Calculated properties

Crystal  Symmetry  Method  Average first-shell bond length around the Cu site [Å]
Sn₂Cu₂Ag₄SOTe₆  Cm, No. 8  DFT-r2SCAN  2.447